Computed values

Q: What does DD-PBE0 on HSE06 geometries give for interstitial Hf in diamond cubic Si in Fd-3m (charge +2, spin 1, about C3v symmetry, nucleus: Si with 4 Si at 2.35 to 2.36 Å, 4.53 Å from the atom with the most spin, mean of 6 alike) (remark: the ground state is unsure; the isotropic part lacks core polarization)?
A: The isotropic HFCC of ²⁹Si is -10.0 MHz and the anisotropic part b of the silicon-29 hyperfine interaction (where A∥ = a + 2b) is -0.22 MHz.

Task: estimate the LAK on r2SCAN geometries result for an O atom (bonded to 1 In, 2 Ga and 1 Zn at 1.88 to 2.30 Å) in amorphous In-Ga-Zn oxide (In:Ga:Zn = 2:2:1) (defect-free, quenched sample 6) (remark: such values missed their lab check; a learned potential made the glass).
Answer: NQCC C_Q for ¹⁷O 4.42 MHz

Task: estimate the r²SCAN result for the hcp Ru(0001) / 7 atomic planes of hcp Ti(0001) / hcp Ru(0001) junction (listed from the bottom up, matched at 16:13:16 surface cells, strained by up to 1.5%, each crystal's close-packed rows turned from the last one's by 14° then 14°) (remark: an idealized interface).
Answer: interlayer separation d (lower Ru/Ti) 2.15 angstrom and Ru–Ti distance of closest approach between the Ti interlayer and the Ru beneath it 2.30 angstrom

Q: What does LAK on r2SCAN geometries give for an O atom (bonded to 1 Ga and 2 Zn; 3.36 Å from the defect) at an O vacancy holding one H (charge +1; as H on metal; the missing O was bonded to 1 Ga and 3 Zn; nearest metals Zn at 1.7 Å, Zn at 1.9 Å, Zn at 2.1 Å, Ga at 2.7 Å and In at 3.5 Å) in amorphous In-Ga-Zn oxide (In:Ga:Zn = 1:2:1) (remark: such values missed their lab check; a learned potential made the glass)?
A: The NQCC C_Q for ¹⁷O is 3.16 MHz.

Q: What does optB86b-vdW on r2SCAN geometries give for Zn_{Si} in orthorhombic TiSi₂ in Fddd, no. 70 (remark: not checked against measurements)?
A: The E_sol(Zn), μ_Zn = E_bulk(Zn), μ_Si = E_bulk(Si) is 1.08 eV.

Q: What does r2SCAN+rVV10 give for one Ar atom in bond-switching model of amorphous SiO₂ at normal density (solute at rest in its lowest-energy site in one amorphous cell, centred 3.12 Å from the nearest atom of the solute-free host, minimum solute–host separation r(Ar–O) = 3.16 Å) (remark: the glass is a bond-switching model)?
A: The Bader topological charge of Ar is 0.00 e, the largest single-atom displacement of the glass network is 0.05 angstrom and the glass strain energy is 0.00 eV.

Q: What does TASK give for V_O near the a-HfO₂/a-InGaZn₄O₇ interface (1.0 Å from interface 1 on the amorphous HfO₂ side) (remark: one site in one model; a metastable level in HSE06; the same calculation in HSE06 missed its lab check)?
A: The trap energy E_T − E_V for the +1/0 transition, with respect to the a-InGaZn₄O₇ valence band is 2.02 eV.

Q: What does HSE06 on r2SCAN geometries give for an O atom (bonded to 2 In, 1 Ga and 1 Zn; to 1 In, 1 Ga and 1 Zn without the defect; 3.27 Å from the defect) at interstitial H (charge -1; as a hydroxyl; nearest metals Zn at 2.5 Å, In at 2.8 Å, In at 2.8 Å, Ga at 3.0 Å and Ga at 3.1 Å) in a-InGaZnO (In:Ga:Zn = 4:1:1) (remark: such values missed their lab check; a learned potential made the glass; it may ionize in a larger cell; metals trap two of the electrons, and in HSE06 such forms are almost never as stable as charge +1)?
A: The NQCC C_Q for ¹⁷O is -4.11 MHz.